DFT results

compound	case	functional	remark	result
Ga<sub>2</sub>O<sub>3</sub> in the amorphous phase	O atom (bonded to 3 Ga; 3.32 Å from the defect) at an O vacancy (charge +2; the missing O was bonded to 3 Ga; nearest metals Ga at 1.7 Å, Ga at 2.0 Å, Ga at 2.8 Å, Ga at 3.3 Å and Ga at 3.3 Å)	LAK on r²SCAN geometries	such values missed their lab check; a learned potential made the glass; includes a lasting rearrangement of the glass	¹⁷O quadrupolar coupling constant C_Q 4.97 MHz
amorphous indium gallium zinc oxide with an atomic ratio of In:Ga:Zn = 2:3:1	O atom (bonded to 2 Ga; 3.46 Å from the defect) at interstitial H (charge -1; as a hydroxyl; nearest metals Ga at 2.3 Å, Zn at 2.5 Å, In at 2.6 Å, Ga at 3.1 Å and In at 3.1 Å)	HSE06 on r²SCAN geometries	such values missed their lab check; a learned potential made the glass; metals trap two of the electrons, and in HSE06 such forms are almost never as stable as charge +1; includes a lasting rearrangement of the glass	¹⁷O quadrupolar coupling constant C_Q -6.13 MHz
amorphous In-Ga-Zn oxide (In:Ga:Zn = 1:1:4)	O atom (bonded to 2 Ga and 1 Zn; 3.82 Å from the defect) at an O vacancy with one H 4.2 Å away (charge -1; as H on metal; the missing O was bonded to 1 In and 3 Zn; the metals nearest to the vacant site are Ga at 1.5 Å, In at 1.8 Å, Zn at 2.5 Å, Zn at 2.6 Å and Zn at 3.3 Å)	HSE06 on r²SCAN geometries	such values missed their lab check; a learned potential made the glass; metals trap two of the electrons, and in HSE06 such forms are almost never as stable as charge +1	¹⁷O quadrupolar coupling constant C_Q 5.65 MHz
amorphous indium gallium zinc oxide with an atomic ratio of In:Ga:Zn = 5:1:6	O atom (bonded to 1 In, 1 Ga and 2 Zn; 2.89 Å from the defect) at an O vacancy (charge +2; the missing O was bonded to 2 In and 2 Zn; nearest metals Zn at 2.2 Å, In at 2.2 Å, Zn at 2.6 Å, In at 2.6 Å and Ga at 3.3 Å)	r²SCAN	such values missed their lab check; a learned potential made the glass	¹⁷O quadrupolar coupling constant C_Q -3.24 MHz; electric field gradient asymmetry parameter 0.69
amorphous In-Ga-Zn oxide (In:Ga:Zn = 2:1:3)	O atom (bonded to 2 In and 2 Zn; 3.27 Å from the defect) at an O vacancy holding two H (charge 0; as two H on metals; the missing O was bonded to 1 Ga and 3 Zn; nearest metals Zn at 1.9 Å, Zn at 2.0 Å, Zn at 2.5 Å, Ga at 3.2 Å and Zn at 3.3 Å)	r²SCAN	such values missed their lab check; a learned potential made the glass	¹⁷O quadrupolar coupling constant C_Q 1.00 MHz; electric field gradient asymmetry parameter 0.17
amorphous In-Zn oxide (In:Zn = 1:3)	O atom (bonded to 4 Zn; to 3 Zn without the defect; 2.83 Å from the defect) at two interstitial H from a split H2 (charge 0; as one H on metal and a hydroxyl; the metals nearest to either H are Zn at 1.6 Å, Zn at 2.3 Å, Zn at 2.4 Å, Zn at 2.4 Å and Zn at 2.6 Å)	HSE06 on r²SCAN geometries	such values missed their lab check; a learned potential made the glass	¹⁷O quadrupolar coupling constant C_Q 3.06 MHz
amorphous indium gallium zinc oxide with an atomic ratio of In:Ga:Zn = 4:1:1	O atom (bonded to 4 In; to 3 In without the defect; 2.55 Å from the defect) at interstitial H (charge -1; as a hydroxyl; nearest metals Zn at 2.3 Å, In at 2.6 Å, In at 2.6 Å, Zn at 2.9 Å and In at 3.0 Å)	HSE06 on r²SCAN geometries	such values missed their lab check; a learned potential made the glass; it may ionize in a larger cell; metals trap two of the electrons, and in HSE06 such forms are almost never as stable as charge +1	¹⁷O quadrupolar coupling constant C_Q 3.04 MHz
In<sub>2</sub>O<sub>3</sub> in the amorphous phase	O atom (bonded to 3 In; 3.06 Å from the defect) at an O vacancy (charge 0; the missing O was bonded to 4 In; nearest metals In at 1.9 Å, In at 2.1 Å, In at 2.3 Å, In at 2.8 Å and In at 3.9 Å)	r²SCAN	such values missed their lab check; a learned potential made the glass; the structure isn't a minimum in HSE06; it may ionize in a larger cell	¹⁷O quadrupolar coupling constant C_Q 3.98 MHz; electric field gradient asymmetry parameter 0.48
a-In-Ga-O (cation ratio In:Ga = 3:1)	O atom (bonded to 3 In and 1 Ga; 3.10 Å from the defect) at interstitial H (charge +1; as a hydroxyl; nearest metals In at 2.4 Å, In at 2.6 Å, In at 2.6 Å, In at 2.8 Å and In at 2.9 Å)	LAK on r²SCAN geometries	such values missed their lab check; a learned potential made the glass	¹⁷O quadrupolar coupling constant C_Q 1.58 MHz
amorphous indium gallium zinc oxide with an atomic ratio of In:Ga:Zn = 1:4:1	O atom (bonded to 3 Ga at 1.82 to 2.03 Å), sample 4, generated by quenching, no defect introduced	LAK on r²SCAN geometries	such values missed their lab check; a learned potential made the glass	¹⁷O quadrupolar coupling constant C_Q -3.95 MHz
a-Ga-Zn-O (cation ratio Ga:Zn = 2:1)	O atom (bonded to 1 Ga and 3 Zn; 3.29 Å from the defect) at interstitial H (charge +1; as a hydroxyl; nearest metals Zn at 2.4 Å, Ga at 2.4 Å, Ga at 2.5 Å, Zn at 2.6 Å and Ga at 2.7 Å)	HSE06 on r²SCAN geometries	such values missed their lab check; a learned potential made the glass	¹⁷O quadrupolar coupling constant C_Q -1.57 MHz
amorphous indium gallium zinc oxide with an atomic ratio of In:Ga:Zn = 10:1:1	O atom (bonded to 2 In and 1 Ga; 3.17 Å from the defect) at interstitial H (charge -1; as a hydroxyl; nearest metals In at 2.4 Å, In at 2.7 Å, In at 2.8 Å, Ga at 2.9 Å and In at 3.4 Å)	r²SCAN	such values missed their lab check; a learned potential made the glass; the structure isn't a minimum in HSE06; it may ionize in a larger cell; metals trap two of the electrons, and in HSE06 such forms are almost never as stable as charge +1; includes a lasting rearrangement of the glass	¹⁷O quadrupolar coupling constant C_Q 5.22 MHz; electric field gradient asymmetry parameter 0.35
a-In-Ga-O (cation ratio In:Ga = 1:5)	O atom (bonded to 3 Ga at 1.80 to 1.89 Å), sample 8, generated by quenching, no defect introduced	r²SCAN with semicore states	such values missed their lab check; a learned potential made the glass	¹⁷O quadrupolar coupling constant C_Q 4.66 MHz
amorphous Ga-Zn oxide (Ga:Zn = 1:1)	O atom (bonded to 2 Ga and 1 Zn; 2.96 Å from the defect) at an O vacancy with one H 2.4 Å away (charge -1; as H on metal; the missing O was bonded to 1 Ga and 2 Zn; the metals nearest to the vacant site are Ga at 1.4 Å, Zn at 1.6 Å, Zn at 1.7 Å, Ga at 3.3 Å and Ga at 3.4 Å)	r²SCAN	such values missed their lab check; a learned potential made the glass; metals trap two of the electrons	¹⁷O quadrupolar coupling constant C_Q 5.53 MHz; electric field gradient asymmetry parameter 0.52
amorphous indium gallium zinc oxide with an atomic ratio of In:Ga:Zn = 1:1:2	O atom (bonded to 2 Ga and 2 Zn; 3.74 Å from the defect) at interstitial H (charge -1; as a hydroxyl; nearest metals Ga at 2.3 Å, Zn at 2.4 Å, In at 3.0 Å, Ga at 3.1 Å and In at 3.1 Å)	LAK on r²SCAN geometries	such values missed their lab check; a learned potential made the glass; it may ionize in a larger cell; metals trap two of the electrons, and in HSE06 such forms are almost never as stable as charge +1	¹⁷O quadrupolar coupling constant C_Q 2.94 MHz
a-Ga-Zn-O (cation ratio Ga:Zn = 1:2)	O atom (bonded to 1 Ga and 3 Zn; 3.80 Å from the defect) at interstitial H (charge -1; as a hydroxyl; nearest metals Zn at 2.3 Å, Zn at 2.4 Å, Zn at 2.4 Å, Zn at 2.7 Å and Ga at 2.9 Å)	HSE06 on r²SCAN geometries	such values missed their lab check; a learned potential made the glass; it may ionize in a larger cell; metals trap two of the electrons, and in HSE06 such forms are almost never as stable as charge +1; includes a lasting rearrangement of the glass	¹⁷O quadrupolar coupling constant C_Q 5.67 MHz
amorphous Ga-Zn oxide (Ga:Zn = 5:1)	O atom (bonded to 3 Ga at 1.82 to 2.07 Å), defect-free, quenched sample 4	r²SCAN with semicore states	such values missed their lab check; a learned potential made the glass	¹⁷O quadrupolar coupling constant C_Q 5.76 MHz
a-In-Zn-O (cation ratio In:Zn = 5:1)	O atom (bonded to 4 In; 3.05 Å from the defect) at interstitial H (charge +1; as a hydroxyl; nearest metals In at 2.7 Å, Zn at 2.7 Å, In at 2.8 Å, In at 2.9 Å and In at 3.2 Å)	HSE06 on r²SCAN geometries	such values missed their lab check; a learned potential made the glass; includes a lasting rearrangement of the glass	¹⁷O quadrupolar coupling constant C_Q 3.09 MHz
amorphous In-Zn oxide (In:Zn = 1:5)	O atom (bonded to 2 In and 2 Zn at 1.96 to 2.20 Å), defect-free, quenched sample 4	LAK on r²SCAN geometries	such values missed their lab check; a learned potential made the glass; the sign means little, as η is near 1	¹⁷O quadrupolar coupling constant C_Q -2.58 MHz
amorphous In-Zn oxide (In:Zn = 1:1)	O atom (bonded to 3 In and 1 Zn; 3.84 Å from the defect) at interstitial H (charge +1; as a hydroxyl; nearest metals In at 2.4 Å, Zn at 2.4 Å, In at 2.7 Å, Zn at 2.7 Å and In at 2.7 Å)	r²SCAN	such values missed their lab check; a learned potential made the glass	¹⁷O quadrupolar coupling constant C_Q 2.52 MHz; electric field gradient asymmetry parameter 0.60
a-Ga-Zn-O (cation ratio Ga:Zn = 1:5)	O atom (bonded to 1 Ga and 2 Zn; 3.63 Å from the defect) at an O vacancy holding one H (charge +1; as H on metal; the missing O was bonded to 1 Ga and 3 Zn; nearest metals Ga at 1.7 Å, Zn at 2.0 Å, Zn at 2.3 Å, Zn at 2.4 Å and Zn at 3.4 Å)	r²SCAN	such values missed their lab check; a learned potential made the glass	¹⁷O quadrupolar coupling constant C_Q 5.05 MHz; electric field gradient asymmetry parameter 0.66
a-In-Zn-O (cation ratio In:Zn = 2:1)	O atom (bonded to 2 In and 1 Zn at 1.92 to 2.09 Å), sample 4, generated by quenching, no defect introduced	r²SCAN with semicore states	such values missed their lab check; a learned potential made the glass	¹⁷O quadrupolar coupling constant C_Q 5.28 MHz
amorphous In-Zn oxide (In:Zn = 1:2)	O atom (bonded to 2 In and 2 Zn at 1.96 to 2.24 Å), defect-free, quenched sample 5	r²SCAN with semicore states	such values missed their lab check; a learned potential made the glass	¹⁷O quadrupolar coupling constant C_Q -1.71 MHz
amorphous In-Ga oxide (In:Ga = 1:2)	O atom (bonded to 3 Ga at 1.89 to 1.94 Å), defect-free, quenched sample 5	LAK on r²SCAN geometries	such values missed their lab check; a learned potential made the glass	¹⁷O quadrupolar coupling constant C_Q 3.11 MHz
amorphous In-Ga-Zn oxide (In:Ga:Zn = 3:2:1)	O atom (bonded to 3 In and 1 Zn at 2.11 to 2.32 Å), defect-free, quenched sample 3	r²SCAN with semicore states	such values missed their lab check; a learned potential made the glass	¹⁷O quadrupolar coupling constant C_Q -3.22 MHz
amorphous indium gallium zinc oxide with an atomic ratio of In:Ga:Zn = 1:3:2	O atom (bonded to 1 In, 1 Ga and 1 Zn; 3.28 Å from the defect) at an O vacancy (charge +2; the missing O was bonded to 1 In, 1 Ga and 2 Zn; nearest metals Ga at 1.9 Å, Zn at 2.3 Å, Zn at 2.3 Å, In at 2.8 Å and Zn at 3.4 Å)	r²SCAN	such values missed their lab check; a learned potential made the glass	¹⁷O quadrupolar coupling constant C_Q 5.08 MHz; electric field gradient asymmetry parameter 0.34
InGaZnO<sub>4</sub> in the amorphous phase	O atom (bonded to 3 In and 1 Zn; 3.49 Å from the defect) at an O vacancy holding one H (charge -1; as H on metal; the missing O was bonded to 1 In and 2 Ga; nearest metals Ga at 1.7 Å, Ga at 1.8 Å, In at 2.4 Å, Zn at 2.8 Å and Zn at 3.2 Å)	HSE06 on r²SCAN geometries	such values missed their lab check; a learned potential made the glass; metals trap two of the electrons, and in HSE06 such forms are almost never as stable as charge +1	¹⁷O quadrupolar coupling constant C_Q -2.42 MHz
amorphous In-Ga oxide (In:Ga = 2:1)	O atom (bonded to 2 In and 1 Ga; 3.48 Å from the defect) at an O vacancy holding one H (charge +1; as H on metal; the missing O was bonded to 2 In and 1 Ga; nearest metals Ga at 2.0 Å, In at 2.1 Å, In at 2.2 Å, In at 3.4 Å and In at 3.6 Å)	LAK on r²SCAN geometries	such values missed their lab check; a learned potential made the glass; includes a lasting rearrangement of the glass	¹⁷O quadrupolar coupling constant C_Q 4.30 MHz
a-In-Ga-O (cation ratio In:Ga = 1:1)	O atom (bonded to 2 In and 2 Ga at 1.97 to 2.21 Å), sample 6, generated by quenching, no defect introduced	r²SCAN with semicore states	such values missed their lab check; a learned potential made the glass	¹⁷O quadrupolar coupling constant C_Q 1.85 MHz
amorphous In-Ga-Zn oxide (In:Ga:Zn = 1:3:6)	O atom (bonded to 1 Ga and 3 Zn at 1.86 to 2.09 Å), defect-free, quenched sample 8	r²SCAN with semicore states	such values missed their lab check; a learned potential made the glass	¹⁷O quadrupolar coupling constant C_Q -3.05 MHz
amorphous indium gallium zinc oxide with an atomic ratio of In:Ga:Zn = 5:1:3	O atom (bonded to 2 In and 2 Zn; 3.24 Å from the defect) at an O vacancy holding one H (charge +1; as H on metal; the missing O was bonded to 1 In, 1 Ga and 1 Zn; nearest metals Ga at 1.7 Å, Zn at 1.8 Å, In at 2.3 Å, Zn at 3.4 Å and In at 3.5 Å)	r²SCAN	such values missed their lab check; a learned potential made the glass	¹⁷O quadrupolar coupling constant C_Q 3.92 MHz; electric field gradient asymmetry parameter 0.22
amorphous In-Ga-Zn oxide (In:Ga:Zn = 2:1:2)	O atom (bonded to 2 In and 1 Zn; to 2 In, 1 Ga and 1 Zn without the defect; 3.25 Å from the defect) at an O vacancy holding two H (charge +2; as one H on metal and a hydroxyl; the missing O was bonded to 3 In and 1 Zn; nearest metals Zn at 1.9 Å, In at 2.1 Å, In at 2.2 Å, Ga at 3.7 Å and In at 3.8 Å)	LAK on r²SCAN geometries	such values missed their lab check; a learned potential made the glass; the sign means little, as η is near 1	¹⁷O quadrupolar coupling constant C_Q -3.41 MHz